MgBeTe2 in I-42d, (110) surface, sites: 1 by the study of adsorption in the RPA (on RPBE's orbitals and r²SCAN+rVV10's structures) => CO adsorption energy (RPA) -0.38 eV
Sr2Rh3Cu in R-3m, (0001) surface by RPA, on RPBE's structures => CO adsorption energy (RPA) -2.84 eV